First-principles data

InGaZnO4 quenched into the amorphous state at 3 K ps⁻¹, O atom (of those within 4 Å) whose 1s level changes most at an O vacancy holding one H (charge +1)
functional: HSE06 on r²SCAN geometries
remark: such values missed their lab check; a learned potential made the glass; some sites include a lasting rearrangement of the glass
size of the quadrupole coupling C_Q of ¹⁷O (mean over 24 sites): 3.88 MHz
size of the quadrupole coupling C_Q of ¹⁷O (lowest of 24 sites): 1.85 MHz
size of the quadrupole coupling C_Q of ¹⁷O (highest of 24 sites): 6.49 MHz
scatter (1σ) of the size of the quadrupole coupling C_Q of ¹⁷O (over 24 sites): 1.25 MHz
size of the quadrupole coupling C_Q of ¹⁷O (mean over the 4 sites where it's bonded to 1 In and 2 Ga): 4.98 MHz

a-In–Ga–Zn–O with cation ratio In:Ga:Zn = 2:3:1, O atom (of those within 4 Å) whose 1s level changes most at interstitial H (charge -1)
functional: r²SCAN
remark: such values missed their lab check; a learned potential made the glass; some sites aren't minima in HSE06; some sites include a lasting rearrangement of the glass; most sites probably have a lower form
size of the quadrupole coupling C_Q of ¹⁷O (mean over the 11 sites where it's bonded to 1 In and 2 Ga): 5.07 MHz
size of the quadrupole coupling C_Q of ¹⁷O (mean over the 3 sites where it's bonded to 1 In, 1 Ga and 1 Zn): 5.24 MHz

amorphous indium-gallium oxide (1:2 In:Ga), hydroxyl's O at interstitial H (charge -1; with two electrons trapped on metals)
functional: HSE06 on r²SCAN geometries
remark: such values missed their lab check; a learned potential made the glass; some sites may ionize in a larger cell; some sites aren't minima in HSE06; most sites include a lasting rearrangement of the glass; most sites are probably less stable than at charge +1
size of the quadrupole coupling C_Q of ¹⁷O (mean over 33 sites): 5.82 MHz
size of the quadrupole coupling C_Q of ¹⁷O (lowest of 33 sites): 2.41 MHz
size of the quadrupole coupling C_Q of ¹⁷O (highest of 33 sites): 7.35 MHz
scatter (1σ) of the size of the quadrupole coupling C_Q of ¹⁷O (over 33 sites): 1.20 MHz
size of the quadrupole coupling C_Q of ¹⁷O (mean over the 6 sites where it's bonded to 2 Ga): 6.69 MHz
size of the quadrupole coupling C_Q of ¹⁷O (mean over the 4 sites where it's bonded to 2 In): 6.42 MHz

amorphous indium-gallium oxide (1:1 In:Ga), hydroxyl's O at interstitial H (charge +1)
functional: HSE06 on r²SCAN geometries
remark: such values missed their lab check; a learned potential made the glass; some sites include a lasting rearrangement of the glass
size of the quadrupole coupling C_Q of ¹⁷O (mean over 32 sites): 5.57 MHz
size of the quadrupole coupling C_Q of ¹⁷O (lowest of 32 sites): 1.94 MHz
size of the quadrupole coupling C_Q of ¹⁷O (highest of 32 sites): 6.96 MHz
scatter (1σ) of the size of the quadrupole coupling C_Q of ¹⁷O (over 32 sites): 1.18 MHz
size of the quadrupole coupling C_Q of ¹⁷O (mean over the 5 sites where it's bonded to 2 In): 5.89 MHz
size of the quadrupole coupling C_Q of ¹⁷O (mean over the 9 sites where it's bonded to 2 In and 1 Ga): 5.04 MHz

amorphous gallium-zinc oxide (2:1 Ga:Zn), O atom (of those within 4 Å) whose 1s level changes most at an O vacancy holding one H (charge -1; with two electrons trapped on metals)
functional: r²SCAN
remark: such values missed their lab check; a learned potential made the glass; some sites may ionize in a larger cell; some sites include a lasting rearrangement of the glass
size of the quadrupole coupling C_Q of ¹⁷O (mean over 26 sites): 4.85 MHz
size of the quadrupole coupling C_Q of ¹⁷O (lowest of 26 sites): 2.28 MHz
size of the quadrupole coupling C_Q of ¹⁷O (highest of 26 sites): 6.11 MHz
scatter (1σ) of the size of the quadrupole coupling C_Q of ¹⁷O (over 26 sites): 1.00 MHz
size of the quadrupole coupling C_Q of ¹⁷O (mean over the 11 sites where it's bonded to 2 Ga and 1 Zn): 5.21 MHz
size of the quadrupole coupling C_Q of ¹⁷O (mean over the 3 sites where it's bonded to 2 Ga and 2 Zn): 3.22 MHz

amorphous indium-zinc oxide (1:5 In:Zn), hydroxyl's O at interstitial H (charge +1)
functional: LAK on r²SCAN geometries
remark: such values missed their lab check; a learned potential made the glass; some sites include a lasting rearrangement of the glass
size of the quadrupole coupling C_Q of ¹⁷O (mean over 27 sites): 5.11 MHz
size of the quadrupole coupling C_Q of ¹⁷O (lowest of 27 sites): 2.94 MHz
size of the quadrupole coupling C_Q of ¹⁷O (highest of 27 sites): 7.59 MHz
scatter (1σ) of the size of the quadrupole coupling C_Q of ¹⁷O (over 27 sites): 1.38 MHz
size of the quadrupole coupling C_Q of ¹⁷O (mean over the 6 sites where it's bonded to 1 In and 2 Zn): 4.78 MHz
size of the quadrupole coupling C_Q of ¹⁷O (mean over the 19 sites where it's bonded to 3 Zn): 5.24 MHz

a-In–Ga–Zn–O with cation ratio In:Ga:Zn = 4:1:1, hydroxyl's O at interstitial H (charge -1; with two electrons trapped on metals)
functional: HSE06 on r²SCAN geometries
remark: such values missed their lab check; a learned potential made the glass; some sites may ionize in a larger cell; some sites aren't minima in HSE06; most sites include a lasting rearrangement of the glass; most sites are probably less stable than at charge +1
size of the quadrupole coupling C_Q of ¹⁷O (mean over the 7 sites where it's bonded to 3 In): 5.43 MHz

amorphous gallium-zinc oxide (1:2 Ga:Zn), hydroxyl's O at interstitial H (charge -1; with two electrons trapped on metals)
functional: HSE06 on r²SCAN geometries
remark: such values missed their lab check; a learned potential made the glass; some sites may ionize in a larger cell; some sites aren't minima in HSE06; most sites include a lasting rearrangement of the glass; most sites are probably less stable than at charge +1
size of the quadrupole coupling C_Q of ¹⁷O (mean over 32 sites): 5.79 MHz
size of the quadrupole coupling C_Q of ¹⁷O (lowest of 32 sites): 2.83 MHz
size of the quadrupole coupling C_Q of ¹⁷O (highest of 32 sites): 7.35 MHz
scatter (1σ) of the size of the quadrupole coupling C_Q of ¹⁷O (over 32 sites): 1.25 MHz
size of the quadrupole coupling C_Q of ¹⁷O (mean over the 3 sites where it's bonded to 2 Ga): 6.61 MHz
size of the quadrupole coupling C_Q of ¹⁷O (mean over the 5 sites where it's bonded to 1 Ga and 1 Zn): 6.35 MHz